DFT results

compound  method  remark  result
amorphous Si70La30 oxide  r²SCAN+rVV10  a learned potential made the glass  density 3.737 g/cm3; Young's modulus 71.5 GPa; average cation coordination 4.90; average bond length d_avg 2.009 Å; ΔE_form -3.23 eV atom⁻¹
Ag–Sb–Se glass (7 at.% Ag, 43 at.% Sb and 50 at.% Se)  r²SCAN+rVV10  a learned potential made the glass  density 5.538 g/cm3; Young's modulus 22.1 GPa; average CN 2.90; average bond length d_avg 2.697 Å; ΔE_form -0.124 eV atom⁻¹
Si0.6B0.4Ox glass  r²SCAN+rVV10  a learned potential made the glass  density 2.104 g/cm3; Young's modulus 44.2 GPa; average cation coordination 3.60; average bond length d_avg 1.536 Å; ΔE_form -2.80 eV atom⁻¹
non-crystalline Co–B (76 at.% Co and 24 at.% B)  r2SCAN  a learned potential made the glass  density 8.295 g/cm3; average CN 12.2; average bond length d_avg 2.382 Å; ΔE_form 0.0155 eV atom⁻¹
non-crystalline Mg–Ca–Zr (45 at.% Mg, 36 at.% Ca and 19 at.% Zr)  r2SCAN  a learned potential made the glass  density 2.379 g/cm3; average CN 12.3; average bond length d_avg 3.469 Å; ΔE_form 0.0846 eV atom⁻¹
non-crystalline Fe–Nb–B (72 at.% Fe, 16 at.% Nb and 12 at.% B)  r2SCAN  a learned potential made the glass  density 7.730 g/cm3; average CN 12.3; average bond length d_avg 2.580 Å; ΔE_form 0.0688 eV atom⁻¹
amorphous Ga70Ge30 oxide  r²SCAN+rVV10  a learned potential made the glass  density 4.936 g/cm3; Young's modulus 101 GPa; average cation coordination 4.63; average bond length d_avg 1.872 Å; ΔE_form -1.89 eV atom⁻¹
amorphous Hf60Y34Nb6 oxide  r²SCAN+rVV10  a learned potential made the glass  density 7.837 g/cm3; Young's modulus 133 GPa; average cation coordination 6.51; average bond length d_avg 2.178 Å; ΔE_form -3.74 eV atom⁻¹
amorphous Sb33Se67  r²SCAN+rVV10  a learned potential made the glass  density 5.111 g/cm3; Young's modulus 19.5 GPa; average CN 2.51; average bond length d_avg 2.619 Å; ΔE_form -0.131 eV atom⁻¹
arsenic-selenium glass (10 at.% As and 90 at.% Se)  r²SCAN+rVV10  a learned potential made the glass  density 4.225 g/cm3; Young's modulus 12.4 GPa; average CN 2.10; average bond length d_avg 2.377 Å; ΔE_form 0.0618 eV atom⁻¹
amorphous Si83Li17 oxide  r²SCAN+rVV10  a learned potential made the glass  density 2.272 g/cm3; Young's modulus 68.7 GPa; average cation coordination 3.96; average bond length d_avg 1.682 Å; ΔE_form -2.90 eV atom⁻¹
HfLuLaOx glass (Hf:Lu:La = 83:12:5)  r²SCAN+rVV10  a learned potential made the glass  density 9.279 g/cm3; Young's modulus 131 GPa; average cation coordination 6.42; average bond length d_avg 2.146 Å; ΔE_form -3.75 eV atom⁻¹
amorphous Hf95Si5 oxynitride with 50% N  r²SCAN+rVV10  a learned potential made the glass  density 9.964 g/cm3; Young's modulus 174 GPa; average cation coordination 5.94; average bond length d_avg 2.128 Å; ΔE_form -2.66 eV atom⁻¹
Si0.68B0.22Mg0.1Ox glass  r²SCAN+rVV10  a learned potential made the glass  density 2.231 g/cm3; Young's modulus 54.7 GPa; average cation coordination 3.79; average bond length d_avg 1.617 Å; ΔE_form -2.86 eV atom⁻¹
La-Si-O-N glass (cation ratio La:Si = 65:35, N/(N+O) = 0.2)  a learned potential  -  density 5.307 g/cm3; atomic density (N) 65.09 atoms/nm³; mean coordination of the cations 5.934
Ta-Si-La-O-N glass (cation ratio Ta:Si:La = 45:35:20, N/(N+O) = 0.16)  a learned potential  -  density 5.814 g/cm3; atomic density (N) 69.31 atoms/nm³; mean coordination of the cations 5.37
amorphous Si63Ca14Zn12Zr11 oxide  r²SCAN+rVV10  a learned potential made the glass  density 2.979 g/cm3; Young's modulus 70.2 GPa; average cation coordination 4.52; average bond length d_avg 1.881 Å; ΔE_form -2.98 eV atom⁻¹
Ge–Te–Se glass (25 at.% Ge, 30 at.% Te and 45 at.% Se)  r²SCAN+rVV10  a learned potential made the glass  density 4.644 g/cm3; Young's modulus 16.2 GPa; average CN 2.51; average bond length d_avg 2.485 Å; ΔE_form -0.0953 eV atom⁻¹
gallium-antimony-tellurium-selenium glass (10 at.% Ga, 30 at.% Sb, 10 at.% Te and 50 at.% Se)  r²SCAN+rVV10  a learned potential made the glass  density 5.197 g/cm3; Young's modulus 20.0 GPa; average CN 2.74; average bond length d_avg 2.618 Å; ΔE_form -0.261 eV atom⁻¹
Al0.66B0.19Zr0.15Ox glass  r²SCAN+rVV10  a learned potential made the glass  density 3.492 g/cm3; Young's modulus 142 GPa; average cation coordination 4.65; average bond length d_avg 1.824 Å; ΔE_form -3.17 eV atom⁻¹
Si-Y-O-N glass (cation ratio Si:Y = 65:35, N/(N+O) = 0.3)  r²SCAN+rVV10  a learned potential made the glass  density 3.685 g/cm3; Young's modulus 113 GPa; average cation coordination 4.83; average bond length d_avg 1.987 Å; ΔE_form -2.67 eV atom⁻¹
Al0.74Mg0.26Ox glass  a learned potential  -  density 2.900 g/cm3; atomic density (N) 85.88 atoms/nm³; mean coordination of the cations 4.46
non-crystalline calcium-titanium-magnesium (70 at.% Ca, 20 at.% Ti and 10 at.% Mg)  r2SCAN  a learned potential made the glass  density 1.842 g/cm3; average CN 12.3; average bond length d_avg 3.677 Å; ΔE_form 0.156 eV atom⁻¹
B0.65Ba0.27Al0.08Ox glass  r²SCAN+rVV10  a learned potential made the glass  density 3.551 g/cm3; Young's modulus 44.6 GPa; average cation coordination 4.69; average bond length d_avg 2.127 Å; ΔE_form -2.85 eV atom⁻¹
non-crystalline Co–Fe–B (65 at.% Co, 15 at.% Fe and 20 at.% B)  r2SCAN  a learned potential made the glass  density 8.162 g/cm3; average CN 12.2; average bond length d_avg 2.417 Å; ΔE_form 0.0153 eV atom⁻¹
Si0.38Li0.35B0.27Ox glass  r²SCAN+rVV10  a learned potential made the glass  density 2.260 g/cm3; Young's modulus 59.0 GPa; average cation coordination 3.71; average bond length d_avg 1.703 Å; ΔE_form -2.72 eV atom⁻¹
Si0.6La0.4Ox glass  r²SCAN+rVV10  a learned potential made the glass  density 4.252 g/cm3; Young's modulus 69.8 GPa; average cation coordination 5.35; average bond length d_avg 2.123 Å; ΔE_form -3.32 eV atom⁻¹
Ge–Si–Se–S glass (25 at.% Ge, 8 at.% Si, 24 at.% Se and 43 at.% S)  r²SCAN+rVV10  a learned potential made the glass  density 3.021 g/cm3; Young's modulus 15.6 GPa; average CN 2.66; average bond length d_avg 2.261 Å; ΔE_form -0.332 eV atom⁻¹
amorphous Fe55Co32Y13  r2SCAN  a learned potential made the glass  density 7.234 g/cm3; average CN 12.3; average bond length d_avg 2.681 Å; ΔE_form 0.0511 eV atom⁻¹
Zr0.51Ti0.32Ba0.17Ox glass  r²SCAN+rVV10  a learned potential made the glass  density 4.905 g/cm3; Young's modulus 95.5 GPa; average cation coordination 6.33; average bond length d_avg 2.235 Å; ΔE_form -3.52 eV atom⁻¹
amorphous Ge26Se52Te22  r²SCAN+rVV10  a learned potential made the glass  density 4.490 g/cm3; Young's modulus 14.4 GPa; average CN 2.53; average bond length d_avg 2.455 Å; ΔE_form -0.123 eV atom⁻¹
Al0.7Si0.25B0.05Ox glass  r²SCAN+rVV10  a learned potential made the glass  density 2.940 g/cm3; Young's modulus 136 GPa; average cation coordination 4.35; average bond length d_avg 1.755 Å; ΔE_form -3.09 eV atom⁻¹